Calculations on a Br substitutional on S (site 3 of 3) in a sheet of In$_2$S$_3$ (substituted fraction x = 1/12) with DFT (LDA) (remark: doubtful) yield a WF of 4.7 eV. Calculations on a Cl substitutional on S in Ta$_{14}$AuS$_2$ (R$\bar{3}$, rhombohedral) (substituted fraction x = 1/4) with DFT-r2SCAN yield a density of states within about 0.4 eV of the Fermi energy of 0.639 states/eV per atom. Calculations on a neutral missing N atom in Sc$_3$AlN$_2$ (P6$_3$/mmc, hexagonal) (cell size N$_{atoms}$ = 48) with r2SCAN+D3(BJ)-ATM yield a density of states within about 0.4 eV of the Fermi energy of 0.369 states/eV per atom. With DFT-HSE06, we obtain for a Si substitutional on P in PNO (P3$_2$, trigonal) (substituted fraction x = 1/18) a lattice parameter a of 4.765 Å, a unit-cell parameter c of 5.242 Å, an average of the 4 shortest interatomic distances from the doping site of 1.648 Å and a per-atom volume change ΔV/V$_0$ of 1.381 %. Calculations on the (11-20) surface of ScAuIn (P-6m2) (4.7 Å film) with DFT-HSE06 (remark: doubtful) yield a density of states within about 0.2 eV of the Fermi energy of 0.965 states/eV per atom. Calculations on Nb substituting for Zn in ZnAl2O4 spinel (Fd-3m) (1 in 8) with DFT-PBEsol (remark: doubtful: the moment doesn't fit the electron count, so bands are partly filled on this k-mesh) yield a total spin moment m$_s$ of the cell of 2.482 Bohr magnetons and a largest on-site spin moment of 1.643 Bohr magnetons. With DFT (LDA), we obtain for MgYAlGe$_2$ (P3m1, trigonal) a density of states within about 0.2 eV of the Fermi energy of 0.174 states/eV per atom. With DFT-PBEsol, we obtain for a Li substitutional on Se (site 1 of 2) in gamma-InSe (R3m, rhombohedral) (substituted fraction x = 1/14) (remark: doubtful: it includes the strain energy of another functional's geometry) an energy of substitution of 1.3 eV. Calculations on a neutral interstitial H atom in TiV$_5$Sb$_2$ (P$\bar{4}$m2, tetragonal) (32-atom supercell, referenced to the pure elements) with DFT (LDA) (remark: doubtful: it includes the strain energy of another functional's geometry) yield an energy of formation of -1.0 eV. Calculations on MnP-type WP with DFT-PBEsol yield a formation enthalpy of -0.5 eV per atom. With HSE03+SOC, we obtain for V$_5$Al$_3$ (C2/m, monoclinic) a density of states within about 0.4 eV of the Fermi energy of 0.589 states/eV per atom. Calculations on a Hg substitutional on Ga (next to 3 As and 1 Se) in Ga$_5$As$_3$Se$_3$ (Pmm2, orthorhombic) (substituted fraction x = 1/30) with DFT-r2SCAN yield an energy of substitution of 1.7 eV. With HISS+SOC, we obtain for a (010) slab of AgCdAlTe$_3$ (Cm, monoclinic) (film thickness 4.4 Å) (remark: doubtful: it includes the strain energy of another functional's geometry) a surface formation energy of 0.2 J/m². With BEEF-vdW, we obtain for Cd substituting for Al in fluorite-type PtAl2 (Fm-3m) (1 in 16) an energy of substitution of 1.3 eV. Calculations on the (110) surface of Sr3CaS4 (P4/mmm) (14.7 Å film) with DFT-HSE06 yield a calculated smallest valence-to-conduction band gap at the same k-point of 3.488 eV. Calculations on a (110) slab of FrTlCl$_3$ (Fm$\bar{3}$m, cubic) (film thickness 7.8 Å) with DFT-HSE06 yield a mean NN distance of 2.823 Å, a film thickness (nucleus to nucleus) of 6.794 Å and a minimum interatomic distance of 2.504 Å. With optB88-vdW, we obtain for Fe$_{15}$GaAl$_4$ (P4/mmm, tetragonal) a density of states within about 0.4 eV of the Fermi energy of 0.745 states/eV per atom, a DOS spin polarization near E$_F$ of -25.15 % and a largest on-site spin moment of 2.319 Bohr magnetons. Calculations on MgCr$_5$TeSe$_7$ (R3m, rhombohedral) with OFR2 (remark: doubtful: the average over energy may be far from the value at the Fermi level itself, and can even change the other way) yield a density of states within about 0.4 eV of the Fermi energy of 0.298 states/eV per atom. With EAM (force field), we obtain for MoCo$_5$ (P$\bar{6}$2m, hexagonal) a G$_{VRH}$ of 34.86 GPa, a VRH Young's modulus of 97.89 GPa, an elastic stiffness constant C$_{11}$ of 211.2 GPa, an elastic stiffness constant C$_{12}$ of 182.3 GPa, an elastic stiffness constant C$_{13}$ of 108.9 GPa and an elastic stiffness constant C$_{33}$ of 311.7 GPa. Calculations on a neutral Se vacancy (7-fold site) in Cs2SrSn2Se4 (C2/m) (27-atom cell) with DFT-r2SCAN yield a calculated maximum gap around the Fermi energy of 0.917 eV and a calculated electronic gap between occupied and empty levels of 0.917 eV. Calculations on a Cl substitutional on Br in VBr$_2$I (Cmcm, orthorhombic) (substituted fraction x = 1/16) with HSE06+D3(BJ) yield a total spin moment m$_s$ of the cell of 16 Bohr magnetons and a largest on-site spin moment of 1.935 Bohr magnetons. With DFT-PBEsol, we obtain for a (001) slab of K$_2$CdGeSe$_4$ (I$\bar{4}$2m, tetragonal) (film thickness 16.9 Å) a surface formation energy of 0.7 J/m². With vdW-DF2, we obtain for CdNiF$_4$ (Cmmm, orthorhombic) an electron band mass of 1.37 m₀. Calculations on a Ni substitutional on Pt (4-fold site) in Y$_2$Pt$_3$CuGe$_4$ (C222, orthorhombic) (substituted fraction x = 1/9) with BEEF-vdW (remark: doubtful: it relaxed to a cell whose proportions differ from the given one's by over 8%) yield an energy of substitution of 0.5 eV. With PET-MAD-S 1.6 (machine-learned potential), we obtain for an In substitutional on Ga (9-fold site) in CaNiGa$_6$ (P4/mmm, tetragonal) (substituted fraction x = 1/24) an energy of substitution of 0.4 eV. Calculations on a free-standing 2D crystal of SbAt$_3$ (R$\bar{3}$, rhombohedral) (1-layer) with rVV10 yield an ionisation energy of 5.9 eV. Calculations on KTe (P6$_3$/mmc, hexagonal) with DFT-HSE06 yield a calculated bandgap energy of 1.5 eV. Calculations on Mg$_6$Rh$_2$Pd (P$\bar{3}$m1, trigonal) with DFT-r2SCAN yield a lattice parameter a of 4.530 Å, a unit-cell parameter c of 8.464 Å, a density of 5.056 g cm⁻³, a mean NN distance of 2.658 Å and a minimum interatomic distance of 2.541 Å. Calculations on a (010) slab of Pb$_4$SnS$_4$Se (Cm, monoclinic) (film thickness 6.3 Å) with DFT-HSE06 yield a calculated bandgap energy of 0.8 eV. Calculations on a N substitutional on O in Ba$_2$ZrRuO$_6$ (I4/mmm, tetragonal) (substituted fraction x = 1/18) with DFT-r2SCAN yield a density of states within about 0.4 eV of the Fermi energy of 0.211 states/eV per atom, a DOS spin polarization near E$_F$ of -80.80 %, a total spin moment m$_s$ of the cell of 7 Bohr magnetons and a largest on-site spin moment of 1.329 Bohr magnetons. Calculations on a (001) slab of TiNiP (Pnma, orthorhombic) (film thickness 10.3 Å) with DFT-HSE06 yield a calculated bandgap energy of 0.0 eV. Calculations on VAl$_5$ (P6$_3$22, hexagonal) with MACE-MPA-0 (machine-learned potential) yield a G$_{VRH}$ of 57.09 GPa, a VRH Young's modulus of 145.1 GPa, an elastic stiffness constant C$_{11}$ of 177.1 GPa, an elastic stiffness constant C$_{12}$ of 73.99 GPa, an elastic stiffness constant C$_{13}$ of 61.35 GPa and an elastic stiffness constant C$_{33}$ of 200.9 GPa.